First-principles data

1. MgZn4O5 (Cm), neutral H interstitial, 30-atom cell: r2SCAN largest host-atom relaxation distance 0.364 angstrom
2. ordered Hf₀.₅Zr₀.₅Ge₀.₅Sn₀.₅O₄ (I4̄, No. 82), point defect Liᵢ⁰, calculated in a cell of 24 atoms: PBEsol largest host-atom relaxation distance 0.247 angstrom
3. Al1 Hf2 O8 V1 (I4̄, No. 82), point defect v_O⁰ (next to 1 Al), calculated in a cell of 24 atoms: PBE largest host-atom relaxation distance 0.715 angstrom
4. ordered GaP₀.₅Sb₀.₅ (R3m, No. 160), point defect Hᵢ⁰, calculated in a cell of 28 atoms: PBE largest host-atom relaxation distance 0.502 angstrom
5. Hg2 S3 Zn1 (P3m1, No. 156), point defect Hgᵢ⁰, calculated in a cell of 24 atoms: PBE largest host-atom relaxation distance 1.575 angstrom
6. Al1 Ba2 O6 Ta1 (P4/mmm, No. 123), point defect Oᵢ⁰, calculated in a cell of 30 atoms: LDA largest host-atom relaxation distance 0.686 angstrom
7. ordered Hf₁.₅Zr₀.₅Mo₀.₅W₀.₅N₃ (R3, No. 146), point defect V_Mo⁰, calculated in a cell of 48 atoms: r2SCAN (remark: doubtful: the cell's symmetry or starting geometry may have kept it from a lower structure) largest host-atom relaxation distance 0.435 angstrom
8. Ba2HfNbO6 (P4/mmm), neutral O interstitial, 30-atom cell: PBEsol largest host-atom relaxation distance 1.088 angstrom
9. ordered CdS₀.₅Se₀.₅ (P3m1, No. 156), point defect Cdᵢ⁰, calculated in a cell of 36 atoms: PBEsol largest host-atom relaxation distance 0.160 angstrom
10. In1 O7 Sc1 Si2 (C2, No. 5), point defect V_O⁰ (site 2 of 4), calculated in a cell of 33 atoms: r2SCAN largest host-atom relaxation distance 0.840 angstrom
11. ordered Cd₀.₂₅Zn₀.₇₅O (P3m1, No. 156), point defect Liᵢ⁰, calculated in a cell of 32 atoms: PBEsol largest host-atom relaxation distance 0.143 angstrom
12. Al1 O4 P1 (I4̄, No. 82), point defect Cuᵢ⁰, biaxially strained by -1.5% in the (001) plane, cell of 48 atoms: PBEsol largest host-atom relaxation distance 0.185 angstrom